{"formula": "zincblende InSb(1 1 0) surface", "case": "d_slab = 13.9 Å", "xc": "PBE+D3(BJ)", "ionisation energy [eV]": 4.48, "experimental value": "ionisation energy 4.77 eV (single crystal, (110) face, 300 K, p-type, 5e14 cm-3, photoelectric emission)"}
{"formula": "Ga2Al5", "sg": "R-3m", "case": "neutral interstitial N atom, 28-atom cell, Ga-rich growth conditions", "xc": "MACE-MPA-0 (machine-learned potential)", "formation enthalpy [eV]": -1.30}
{"formula": "B4SbAs3", "sg": "P-43m", "xc": "GGA-PBE", "atomic volume [Å³ per atom]": 15.0}
{"formula": "SnGeTe2", "sg": "Cm", "case": "(010) surface, 10.7 Å film", "xc": "HSE06@PBE", "ionisation energy [eV]": 4.93}